gas-phase reaction ScMe3 + H2O → ScMe2(OH) + CH4 by CCSD(T)//PBE0-D3(BJ) (remark: not checked against measurements) → enthalpy of reaction at 298 K -203.6 kJ/mol
gas-phase reaction CoCp2 + H2 → CoCpH + CpH by ωB97M(2)//PBE0-D3(BJ) (remark: not checked against measurements; far from the other functionals; a ground state's spin is unsure) → enthalpy of reaction at 298 K 287.4 kJ/mol
bimolecular gas-phase exchange RuF5 + AlCl3 → RuClF4 + AlCl2F by r²SCAN-D4//ωB97X-D3(BJ) (remark: not checked against measurements) → ΔH_rxn at 298 K -81.7 kJ/mol
gas-phase reaction NiCp(NO) → Ni(NO) + Cp by ωB97M(2)//PBE0-D3(BJ) (remark: not checked against measurements; far from the other functionals) → enthalpy of reaction at 298 K 491.9 kJ/mol